First-principles data

[r2SCAN+rVV10] polar orthorhombic (Pca21) ZrO2 with N on 3.12% of the anion sites and F on 3.12% of the anion sites, stress-free, Zr32O60N2F2 cell, single domain, axis 1 the long one and 3 along the polarization as counted from fluorite (remark: not checked against measurements): d33 = -1.8 pm/V, d31 = -2.4 pm/V, d32 = -3.0 pm/V, d15 = -2.9 pm/V, d24 = 7.8 pm/V, clamped-film piezoelectric coefficient d33,f along c = -3.48 pm/V
[PBEsol] Pca2₁ ZrO2 with 3.12% La on cation sites and 1.56% F on anion sites, zero stress, single Zr31LaO63F SQS cell, homogeneous polarization switching with polar and spacer layers interchanged (remark: not checked against measurements): polarization reversal barrier = 44.7 meV per formula unit, energy of the polarization-reversed state with respect to the starting state, for a fixed dopant arrangement = 15.2 meV per formula unit, Ps along c (ΔP/2) = 52.0 μC/cm²
[r2SCAN+rVV10] substrate-free ultrathin film of anatase-type TiO2 (parent space group I41/amd, (112) orientation, 6 cation layers), HCl uptake: 1 per 29 Å² per face (remark: not checked against measurements): mean QTAIM charge of the cations in cation plane 1 from the surface (top and bottom averaged) = 2.28 e, mean QTAIM charge of the cations in cation plane 2 from the surface (top and bottom averaged) = 2.35 e, mean QTAIM charge of the cations in cation plane 3 from the surface (top and bottom averaged) = 2.36 e
[HSE06 on r2SCAN geometries] a-In–Ga–Zn–O with cation ratio In:Ga:Zn = 5:1:6, Zn atom (bonded to 4 O; 3.28 Å from the defect) at an O vacancy holding two H (charge 0; as two H on metals; the missing O was bonded to 1 In, 1 Ga and 1 Zn; nearest metals Zn at 1.9 Å, Ga at 1.9 Å, In at 2.3 Å, Zn at 3.4 Å and Zn at 3.5 Å) (remark: such values missed their lab check; a learned potential made the glass): ⁶⁷Zn quadrupole coupling C_Q (eQV_zz/h) = 41.1 MHz
[transition-state theory on RPBE with r2SCAN+rVV10's prefactor] single W adatom at a close-packed step of Cu(100) (remark: the same calculation in r2SCAN+rVV10 missed its lab check on barriers; the adatom is metastable, as it's lower once it enters or rearranges the surface; functionals disagree on its spin): Γ_edge per path for hops along the step foot at 25 °C = 330000 s⁻¹, Γ_edge per path for hops along the step foot at 100 °C = 7.7e+06 s⁻¹, Γ_edge per path for hops along the step foot at 250 °C = 2.9e+08 s⁻¹, Γ_edge per path for hops along the step foot at 400 °C = 2.1e+09 s⁻¹
[r2SCAN+rVV10] a-SiO2 slab with 4.1 surface OH per nm², reaction O-H* + Si3H8 → O-SiH2(SiH3)* + SiH4, surface cell area 1.45 nm² (remark: one patch of a glass that a learned potential made; the slab has a lower form): r(Si–O) for the bond formed, product structure = 1.64 Å
[r2SCAN ΔSCF] amorphous InGaZnO4 of low density (5.53 g/cm³), Zn atom (neighbours O at 1.92, 2.03 and 2.06 Å; H at 1.66 Å; nearest metal Ga at 2.94 Å; 1.66 Å from the defect) at an O vacancy holding one H (charge +1; as H on metal; the missing O was bonded to 1 Ga and 2 Zn; nearest metals Ga at 1.7 Å, Zn at 2.0 Å, Ga at 3.0 Å, Zn at 3.1 Å and Ga at 3.7 Å) (remark: not checked against measurements; a learned potential made the glass; without the cell's charged background, about 0.2 eV higher per unit of positive charge): XPS chemical shift ΔEb of the Zn 2p level relative to its mean in the defect-free film = 0.82 eV
[HSE06 on r2SCAN geometries] amorphous In-Ga-Zn oxide (In:Ga:Zn = 1:4:1), Ga atom (neighbours O at 1.87, 1.89 and 1.90 Å; nearest metal Ga at 3.06 Å; 1.75 Å from the defect) with the most spin in its sphere at an O vacancy (charge +1; the missing O was bonded to 1 In and 2 Ga; nearest metals Ga at 1.8 Å, Ga at 2.0 Å, In at 3.1 Å, Ga at 3.2 Å and Zn at 3.3 Å) (remark: a learned potential made the glass; this form is never the stable one in HSE06): s-like net spin within the atom's PAW radius = 0.145 electrons, p-orbital spin population in the atom's PAW sphere = 0.113 electrons, l = 2 spin population in the atom's PAW augmentation sphere = 0.011 electrons
[PBE0-D3(BJ)] gas-phase reaction Hf(MeCp)F3 → Hf(MeCp)F2 + F: r(Hf-F), leaving ligand, reactant geometry = 1.907 Å, total Mayer-Wiberg bond order to the leaving ligand = 0.82, relaxed stretching force constant of the bond being broken = 392 N/m, net charge on the dissociating ligand in the undissociated reactant from Bader analysis = -0.72 e, unrelaxed electronic dissociation energy = 672 kJ mol⁻¹
[transition-state theory on RPBE//r2SCAN+rVV10] adsorbate-free Ru(0001), reaction SiH2Cl* → SiH2* + Cl* (further dissociation; following SiH2Cl2 → SiH2Cl* + Cl*; the grafted Si is bonded to three Ru of the surface), 1.01 nm² supercell (remark: not checked against measurements; a ligand had already left the adsorbed group, unlike in the equation; the starting fragment isn't quite the equation's): base-10 logarithm of the barrier-crossing rate constant in s⁻¹ at 100 °C = 3.5, base-10 logarithm of the barrier-crossing rate constant in s⁻¹ at 200 °C = 5.0, base-10 logarithm of the barrier-crossing rate constant in s⁻¹ at 300 °C = 5.9, base-10 logarithm of the barrier-crossing rate constant in s⁻¹ at 400 °C = 6.6
[LAK on r2SCAN geometries] non-crystalline In-Ga oxide of metal composition In:Ga = 1:1, In atom (bonded to 6 O; 3.91 Å from the defect) at an O vacancy (charge +2; the missing O was bonded to 1 In and 2 Ga; nearest metals Ga at 1.7 Å, Ga at 1.8 Å, In at 2.1 Å, Ga at 3.0 Å and Ga at 3.2 Å) (remark: such values missed their lab check, which had only other elements; a learned potential made the glass): ¹¹⁵In quadrupolar coupling constant C_Q = 273 MHz
[PBEsol] anatase TiO2 with 1 In for Ti and 1 V for Ti in 8 formula units, lowest arrangement found, stress-free, space group Cmm2 (remark: not checked against measurements): lowest Γ-point optical phonon frequency (24-atom cell, no LO-TO splitting) = 34 1/cm, highest optic-mode wavenumber at the Brillouin-zone centre (cell of 24 atoms, LO–TO splitting omitted) = 848 1/cm
[r2SCAN] non-polar orthorhombic HfO2 (space group Pbcn) doped with 6.25 cat.% Ti, epitaxially strained to the (111) plane of the polar phase at +1% biaxial strain, in its own lowest-energy orientation, single Hf30Ti2O64 SQS (remark: not checked against measurements): shortest axis of the pseudocubic unit cell = 4.973 Å, intermediate pseudocubic lattice constant = 5.151 Å, longest pseudocubic lattice parameter = 5.523 Å
[harmonic transition-state theory on rev-vdW-DF2] the reaction Rh(acac)3* → Rh(CH3C(O)CHC(CH2)O)(acac)2* + H* on Rh(111) precovered with 10.2 Si per nm², 1.57 nm² cell, acac: acetylacetonate (remark: this method missed its lab check on clean surfaces' barriers; the barrier may be too high, as the path starts above the reactants' lowest state; the surface itself rearranges; may be too fast, as any rise to the separated fragments isn't counted): 200 °C forward rate constant, log10(k/s⁻¹) = 2.8, 300 °C forward rate constant, log10(k/s⁻¹) = 4.3, 400 °C forward rate constant, log10(k/s⁻¹) = 5.4, log10 of the probability of reaction per surface impingement from the gas at 300 °C = -0.3
[r2SCAN] hydrogen interstitial defect in a-In-Zn-O, In/Zn = 1/2, site-averaged (remark: a learned potential made the glass; not checked against measurements; the RPA puts such levels lower in energy; some of its traps are shallow in r2SCAN, and may ionise in a larger cell): transition level ε(+1/-1) measured down from the CBM = -1.12 eV, CTL (+1/-1) depth from the CBM, including any downhill hop at each charge = -1.12 eV, thermodynamic transition level (+1/-1) below EC (only the hydride considered at q = -1) = -1.28 eV
[CCSD(T)//ωB97X-D3(BJ)] the gas-phase dissociation SiH3(SH) → SiH2(SH) + H (remark: not checked against measurements): D_0 = 3.82 eV